With r²SCAN, we obtain for tetragonal GaZnBaGe2 in I-4m2 an absorptive part of the interband relative permittivity at 0.5 eV of 13, an absorptive part of the interband relative permittivity at 0.75 eV of 29, an absorptive part of the interband relative permittivity at 1 eV of 32, an absorptive part of the interband relative permittivity at 1.25 eV of 28, an absorptive part of the interband relative permittivity at 1.5 eV of 24 and an absorptive part of the interband relative permittivity at 2 eV of 30.

With r²SCAN+rVV10, we obtain for monoclinic Cd2Eu2As3 in C2/m an absorptive part of the interband relative permittivity at 3 eV of 12 and an absorptive part of the interband relative permittivity at 5 eV of 9.6.

With r²SCAN, we obtain for monoclinic Ga3PtMg3 in C2/m an absorptive part of the interband relative permittivity at 0.5 eV of 88, an absorptive part of the interband relative permittivity at 0.75 eV of 62, an absorptive part of the interband relative permittivity at 1 eV of 44, an absorptive part of the interband relative permittivity at 1.25 eV of 33, an absorptive part of the interband relative permittivity at 1.5 eV of 25 and an absorptive part of the interband relative permittivity at 2 eV of 24.

Calculations on trigonal In2Mg2SrBa in P-3m1 with r²SCAN yield an absorptive part of the interband relative permittivity at 0.5 eV of 36, an absorptive part of the interband relative permittivity at 0.75 eV of 45, an absorptive part of the interband relative permittivity at 1 eV of 27, an absorptive part of the interband relative permittivity at 1.25 eV of 16, an absorptive part of the interband relative permittivity at 1.5 eV of 17 and an absorptive part of the interband relative permittivity at 2 eV of 14.